Crystal; Functional; Remark; AF thermal conductivity at 300 K [W m⁻¹ K⁻¹]; α(300 K) [mm²/s]
a-Ti–O (33.3 at.% Ti and 66.7 at.% O); r2SCAN+rVV10; "a learned potential made the glass; this method failed its lab check; its conductivities tend to be low"; 1.24; 0.460